DFT results

formula; case; method; remark; result
all-amorphous HfO2-on-In2O3 stack; "Hf atom (bonded to 8 O at 2.10 to 2.35 Å; 4.4 Å into the amorphous HfO2 from the interface) in a stack"; r²SCAN ΔSCF on HSE06 geometries; "atoms' shifts narrowly missed their lab check; one small model of the interface; the frozen core made Hf's shifts 21% too large in test molecules"; Hf 4f core-level shift with respect to the mean binding energy in the a-HfO2 interior 0.10 eV
a Ga vacancy near the interface of amorphous HfO2 on amorphous InGa3Zn2O8; 3.0 Å into the amorphous InGa3Zn2O8 from interface 1; TASK; "one site in one model; includes a wider rearrangement of the stack; the same calculation in HSE06 missed its lab check"; E(0/-3) − EV, with EV of amorphous InGa3Zn2O8 1.30 eV